First-principles data

PET-OMat-S (machine-learned potential) run on rock-salt CoO (Fm-3m) finished: bulk elastic modulus = 162 GPa [expt.: bulk modulus = 185 GPa (polycrystal, 298 K)]
hybrid DFT (HSE06) run on Ni₂PtTi₂ (P4/mbm, #127) finished: calculated VBM–CBM gap = 0.0 eV